DFT results

crystal, symmetry, system, functional, remark, binding energy of interstitial boron to the vacancy excluding ZPE (positive for attraction) [eV], "zero-point-corrected vacancy binding energy E_bind of interstitial B (ZPE from r2SCAN, positive when binding is favorable) [eV]"
PtAl2, Fm-3m, "B trapped at a vacancy of Al, B next to 3 Pt and 3 Al", PBEsol on rescaled r2SCAN geometries, "not checked against measurements; the lowest interstitial has a host atom off its site, which may take a high barrier to reach; in the undisturbed crystal it would dissolve less, bind to vacancies much more strongly and perhaps move faster", 1.00, 1.01